Computed values

Mn6CoRu5 (space group #71)
functional: r2SCAN + SOC
magnetocrystalline anisotropy constant: 0.092 MJ/m³
MAE: 0.013 meV per magnetic atom

V2CrRh (space group #123)
functional: r2SCAN + SOC
magnetocrystalline anisotropy constant: -0.12 MJ/m³
MAE: -0.013 meV per magnetic atom

Mn4Se5S (space group C2/m)
functional: r2SCAN + SOC
magnetocrystalline anisotropy constant: 0.39 MJ/m³
MAE: 0.13 meV per magnetic atom
magnetocrystalline anisotropy field μ₀H_A: 1.1 T
magnetic hardness parameter: 0.79
theoretical maximum energy product: 158 kJ/m³

Sc2Ni9Al (space group #123)
functional: r2SCAN + SOC
magnetocrystalline anisotropy constant: 0.057 MJ/m³
MAE: 0.0056 meV per magnetic atom

MoMnSi (space group P-62m)
functional: r2SCAN + SOC
magnetocrystalline anisotropy constant: 0.74 MJ/m³
MAE: 0.19 meV per magnetic atom
magnetocrystalline anisotropy field μ₀H_A: 6.7 T
magnetic hardness parameter: 3.48
theoretical maximum energy product: 15 kJ/m³

MnGe2O6 (space group #136)
functional: r2SCAN + SOC
magnetocrystalline anisotropy constant: -0.15 MJ/m³
MAE: -0.079 meV per magnetic atom

W2MnNi9 (space group #123)
functional: r2SCAN + SOC
magnetocrystalline anisotropy constant: 0.61 MJ/m³
MAE: 0.26 meV per magnetic atom
magnetocrystalline anisotropy field μ₀H_A: 2.6 T
magnetic hardness parameter: 1.49
theoretical maximum energy product: 69 kJ/m³

FeF4 (space group #14)
functional: r2SCAN + SOC
magnetocrystalline anisotropy constant: 0.14 MJ/m³

MgCoRh2C (space group P4/mmm)
functional: r2SCAN + SOC
magnetocrystalline anisotropy constant: 0.42 MJ/m³
MAE: 0.16 meV per magnetic atom

Ag2ZnFeF7 weberite
functional: r2SCAN + SOC
magnetocrystalline anisotropy constant: 0.0052 MJ/m³
MAE: 0.0048 meV per magnetic atom

KMnCl3·2H2O (space group P-1)
functional: r2SCAN + SOC
magnetocrystalline anisotropy constant: 0.064 MJ/m³
MAE: 0.070 meV per magnetic atom
magnetocrystalline anisotropy field μ₀H_A: 0.48 T
magnetic hardness parameter: 0.85
theoretical maximum energy product: 22 kJ/m³

ZrTi2V (space group #123)
functional: r2SCAN + SOC
magnetocrystalline anisotropy constant: 0.031 MJ/m³
MAE: 0.014 meV per magnetic atom